monoclinic SnGe in No. 8, P_Ge center (next to 2 Ge and 2 Sn), substitution level 1/18 by PET-OMAD-S (machine-learned potential) → energy of substitution 0.2 eV
L12 trinickel silicide, As_Ni center, substitution level 1/24 by vdW-DF-cx (remark: doubtful: it includes the strain energy of another functional's geometry) → energy of substitution 2.0 eV